First-principles data

## rhombohedral Ni2AgAl4 [R-3m, #166]
SOGGA results
density of electronic states g(E) within roughly 0.2 eV on either side of the Fermi level: 0.428 states/eV per atom

## tetragonal Pb5Sn3 [P4/mmm, #123]
r2SCAN-L results
remark: doubtful
density of electronic states g(E) within roughly 0.2 eV on either side of the Fermi level: 0.426 states/eV per atom

## tetragonal ZrAlNi6 [P4/mmm, #123]
GGA-PBEsol results
density of electronic states g(E) within roughly 0.2 eV on either side of the Fermi level: 0.806 states/eV per atom
G_VRH: 85.33 GPa
E_VRH: 223.7 GPa
second-order elastic constant C11: 334.8 GPa
second-order elastic constant C12: 94.58 GPa
second-order elastic constant C13: 160.0 GPa

## rhombohedral BaAgCu2 [R-3m, #166]
r²SCAN results
density of electronic states g(E) within roughly 0.2 eV on either side of the Fermi level: 0.409 states/eV per atom
average Fermi velocity: 5.610 10⁵ m/s

## TaPt2Ni [I4/mmm]
r²SCAN results
density of electronic states g(E) within roughly 0.2 eV on either side of the Fermi level: 0.402 states/eV per atom
average Fermi velocity: 5.047 10⁵ m/s
G_VRH: 121.3 GPa
E_VRH: 317.4 GPa
energy per atom referenced to the Pmmn structure: 12.09 meV/atom
Poisson's ratio (Hill): 0.308

## MoC [P63/mmc]
DFT-LDA results
density of electronic states g(E) within roughly 0.2 eV on either side of the Fermi level: 0.348 states/eV per atom
average Fermi velocity: 3.539 10⁵ m/s

## orthorhombic Ge2Si2C [Imm2, #44], (100) in-plane biaxial strain of -3.6%
GFN1-xTB (tight binding) results
density of electronic states g(E) within roughly 0.2 eV on either side of the Fermi level: 0.109 states/eV per atom
energy relative to the unstrained structure: 25.73 meV/atom
average in-plane normal stress (+ tensile, − compressive): -6.109 GPa

## tetragonal Ni5Cu [P4/mmm, #123]
r²SCAN results
density of electronic states g(E) within roughly 0.2 eV on either side of the Fermi level: 1.164 states/eV per atom
spin polarization ratio near the Fermi energy: -76.09 %
largest single-site spin moment (m_max): 0.750 Bohr magnetons

## hexagonal CoCuSn3 [P63mc, #186]
DFT-LDA results
density of electronic states g(E) within roughly 0.2 eV on either side of the Fermi level: 0.424 states/eV per atom

## CoPdNi2Si4 [Pm], +3% biaxial strain in the (001) plane
MS-B86bl results
density of electronic states g(E) within roughly 0.2 eV on either side of the Fermi level: 0.279 states/eV per atom
energy relative to the unstrained structure: 20.14 meV/atom
average in-plane normal stress (+ tensile, − compressive): 8.207 GPa

## cubic TiCoPtZn [F-43m, #216]
r2SCAN+SOC results
remark: not the ground state
density of electronic states g(E) within roughly 0.2 eV on either side of the Fermi level: 0.339 states/eV per atom
largest single-site spin moment (m_max): 1.458 Bohr magnetons
largest absolute orbital contribution to an atom's magnetic moment: 0.027 Bohr magnetons

## ScPt5Sb [P4/mmm]
DFT-LDA results
density of electronic states g(E) within roughly 0.2 eV on either side of the Fermi level: 0.172 states/eV per atom

## hexagonal VTe2 (vanadium(IV) telluride) [P-6m2, #187], non-spin-polarized
r2SCAN+rVV10 results
density of electronic states g(E) within roughly 0.2 eV on either side of the Fermi level: 1.148 states/eV per atom
energy relative to the ferromagnetically initialized configuration: 214.9 meV per V atom

## TiMo4 [I4/m]
HSE results
density of electronic states g(E) within roughly 0.2 eV on either side of the Fermi level: 0.505 states/eV per atom

## Nb3TaVN5 [Cm], -2% biaxial strain in the (001) plane
r²SCAN results
remark: doubtful: the average over energy may be far from the value at the Fermi level itself, and can even change the other way
density of electronic states g(E) within roughly 0.2 eV on either side of the Fermi level: 0.105 states/eV per atom

## cubic FeSi2 (iron disilicide) [Fm-3m, #225], sheared by +3% between the [110] and [001] axes
GGA-PBEsol results
density of electronic states g(E) within roughly 0.2 eV on either side of the Fermi level: 0.863 states/eV per atom
average Fermi velocity: 4.051 10⁵ m/s
energy relative to the unstrained structure: 1.383 meV/atom
stress in shear: 1.162 GPa